Calculated properties

crystal & space group & system & theory & remark & cleavage energy [J m-2] \\
\hline
Co2AsTe2 & P63/mmc, no. 194 & two-dimensional (2D) nanosheet, 2 layers & r²SCAN+rVV10 & doubtful & 0.41 \\